DFT results

When the Ag-Cu compound AgCu$_8$ (C2/m, monoclinic) is calculated with OFR2 (remark: doubtful: it includes the strain energy of another functional's geometry), the energy per atom referenced to the P$\bar{3}$1m structure is -5.71 meV atom⁻¹.